First-principles data

1. aqueous conversion of [Ba(C2H6O7P2)(H2O)7] (tricapped trigonal prismatic, singlet, ligand bound by 2 phosphoryl O, protonated at alcohol O and phosphoryl O ×2) to [Ba(C2H6O7P2)(H2O)5] (dodecahedral, singlet, ligand bound by 1 alcohol OH and 2 phosphoryl O, protonated at coordinated alcohol O and phosphoryl O ×2), balanced by liquid water; ligand, in any protonation state: 1-hydroxyethane-1,1-diphosphonate: LC-ωPBE-D3(BJ)/SMD//B3LYP-D4 with no outer waters (remark: not checked against measurements) ΔG⦵ at 25 °C -21.0 kJ/mol